Within DFT (PBEsol), PdZrSr2O6 (Fm-3m, #225) (remark: doubtful) is found to have a conduction-band effective mass of 0.38 m0.
Within DFT (r2SCAN), ZnBa3O4 (Amm2, #38) is found to have a conduction-band effective mass of 0.44 m0.
rubidium iodide (R3m, #160) was studied in DFT (r2SCAN), where its conduction-band effective mass equals 0.35 m0. As measured, RbI (Fm-3m) has an electron mass of 0.72 m_e (polaron mass, low temperature, cyclotron resonance).
SrGeBr6 (Fm-3m, #225) was studied in r2SCAN-L, where its conduction-band effective mass equals 0.36 m0.
Zr6Ag7F31 (R-3, #148) (-0.5% strain applied along the [11-20] axis) was studied in DFT (PBEsol), where its conduction-band effective mass equals 0.68 m0.
Al6GaBN8 (P3m1, #156) was studied in DFT (PBEsol), where its conduction-band effective mass equals 0.33 m0.
Within MS2, a nanosheet of Ga4TeSeS2 (+1.5% uniaxial strain along the shortest lattice vector, other dimensions fixed) is found to have a conduction-band effective mass of 0.24 m0.
SnCd2Pb2Se5 (P-1, #2) (1 GPa) was studied in DFT (r2SCAN), where its conduction-band effective mass equals 0.31 m0.
Al4GaInSe6 (Cm, #8) (strained +3.38% in shear between [010] and [001]) was studied in BLYP+D3, where its conduction-band effective mass equals 0.33 m0.
zirconium trisulfide (Cmcm, #63) (under uniaxial strain of +1.5% in the [001] direction, other dimensions fixed) was studied in r2SCAN+D3(BJ), where its conduction-band effective mass equals 0.82 m0.
SnMgS2 (P4/nmm, #129) was studied in DFT (LDA), where its conduction-band effective mass equals 1.78 m0.
MnRbSb (P4/nmm, #129) was studied in hybrid DFT (HSE06), where its conduction-band effective mass equals 0.28 m0.
Within r2SCAN+SOC, sodium hexafluorohafnate (Immm, #71) is found to have a conduction-band effective mass of 4.27 m0.
Be2Ge2P3As (C2, #5) was studied in DFT (PBEsol), where its conduction-band effective mass equals 0.33 m0.
Within DFT (LDA), C11H8BrN3O (P-1, #2) (3 GPa) (remark: doubtful) is found to have a conduction-band effective mass of 2.36 m0.
wurtzite BeO (P63mc) was studied in hybrid DFT (HSE06), where its conduction-band effective mass equals 0.58 m0.
Within DFT (PBEsol), Hg2Mg3SeTe4 (R3m, #160) (+1% biaxial strain parallel to (0001)) is found to have a conduction-band effective mass of 0.05 m0.
lithium barium orthosilicate (I-42m, #121) (+1% biaxial strain parallel to (100)) was studied in DFT (r2SCAN), where its conduction-band effective mass equals 0.53 m0.
Within DFT (r2SCAN), Si2H8N2 (P21/c, #14) (2 GPa) is found to have a conduction-band effective mass of 0.59 m0.
Within DFT (PBEsol), BaTiS4 (C2/c) (+1% biaxial strain in the (100) plane) (remark: doubtful) is found to have a conduction-band effective mass of 2.46 m0.
Within HLE16, Ni2ZnBr6 (P-31m, #162) (remark: doubtful) is found to have a conduction-band effective mass of 1.90 m0.
Within DFT (PBEsol), Pb3Ge5Se2Te6 (Cm, #8) (+1% strain applied along the [100] axis) (remark: doubtful: the gap is so narrow that the bands may be inverted) is found to have a conduction-band effective mass of 0.22 m0.
AgBa2SbO6 (I4/m, #87) was studied in DFT (r2SCAN), where its conduction-band effective mass equals 2.30 m0.
Within N12-SX, Sn3PtS8 (P-3m1) is found to have a conduction-band effective mass of 0.54 m0.